{"compound": "NbMo2Te6", "space_group": "P-6m2", "method": "vdW-DF3-opt1", "formation energy [eV per atom]": -0.28}
{"compound": "Mn3Sn2", "space_group": "Pnma", "system": "-1.5% isotropic strain within the (001) plane", "method": "HSE12", "calculated band gap [eV]": 0.00}
{"compound": "CaCoNi3O8", "space_group": "R-3m", "method": "CHGNet 0.3.0 (machine-learned potential)", "shear modulus (Hill average) [GPa]": 15.43, "Young's modulus (Hill average) [GPa]": 43.03, "elastic constant C11 [GPa]": 148.6, "elastic constant C12 [GPa]": 82.60, "elastic constant C13 [GPa]": 34.73, "elastic constant C33 [GPa]": 72.66}
{"compound": "ZrTe5", "space_group": "Cmcm", "system": "-3% isotropic strain within the (001) plane", "method": "SCAN+rVV10", "volume [Å³ per atom]": 32.1}